First-principles data

Within HSE06, the (V_Ga–Si_Ga) defect complex in cubic AsGa (charge 0, spin 1, about C1 symmetry, nucleus: Ga with 4 As at 2.45 to 2.52 Å, 5.95 Å from the atom with the most spin) (remark: the ground state is unsure; the isotropic part lacks core polarization) is found to have a Fermi contact term for ⁶⁹Ga of 33.3 MHz and a dipolar hyperfine coupling T(⁶⁹Ga) (A∥ = A_iso + 2T) of 3.45 MHz.
The (Fe_Ga–Ca_Ga) defect complex in α-GaN (charge -1, spin 5/2, about Cs symmetry, nucleus: Ga with 4 N at 1.89 to 1.97 Å, 3.29 Å from the atom with the most spin, mean of 2 alike) was studied in DD-PBE0 on HSE06 geometries (remark: the isotropic part lacks core polarization), where its Fermi contact term for ⁶⁹Ga equals 7.63 MHz and its dipolar hyperfine coupling T(⁶⁹Ga) (A∥ = A_iso + 2T) equals 0.86 MHz.
Li on Ga's site next to Li on Ga's site in beta-Ga2O3 (space group C2/m) (charge -1, spin 1/2, on the Ga site with 4 O at a mean 1.84 Å and the Ga site with 4 O at a mean 1.84 Å, about C2 symmetry, nucleus: Ga with 6 O at 1.94 to 2.10 Å, 1.94 Å from the atom with the most spin, mean of 2 alike) was studied in r2SCAN on HSE06 geometries (remark: the isotropic part lacks core polarization; in a test radical the isotropic part was over 25% off the all-electron value), where its Fermi contact term for ⁶⁹Ga equals -51.6 MHz and its dipolar hyperfine coupling T(⁶⁹Ga) (A∥ = A_iso + 2T) equals 0.54 MHz.
Within r2SCAN on HSE06 geometries, the (Te_Si–Ga_Si) defect complex in diamond cubic Si (charge 0, spin 1/2, about C3v symmetry, nucleus: Ga with 3 Si at 2.37 Å and 1 Te at 2.72 Å, part of the defect, 4.32 Å from the atom with the most spin) (remark: the cell is far too small for this state; sensitive to the k-mesh; the isotropic part lacks core polarization; in a test radical the isotropic part was over 25% off the all-electron value) is found to have a Fermi contact term for ⁶⁹Ga of 17.7 MHz and a dipolar hyperfine coupling T(⁶⁹Ga) (A∥ = A_iso + 2T) of 3.44 MHz.